Q: What does DFT-HSE06 give for tellurium on a lattice site next to zinc on a lattice site in elemental silicon-I (charge +1, spin 1/2, about Cs symmetry, nucleus: Te with 3 Si at 2.58 to 2.59 Å and 1 Zn at 2.69 Å, part of the defect, 3.94 Å from the atom with the most spin) (remark: probably depends on the cell's size; the isotropic part lacks core polarization; in a test radical the isotropic part was over 25% off the all-electron value)?
A: The ¹²⁵Te isotropic hyperfine parameter a is 52.3 MHz and the anisotropic ¹²⁵Te hyperfine constant b (A∥ = a + 2b) is -5.96 MHz.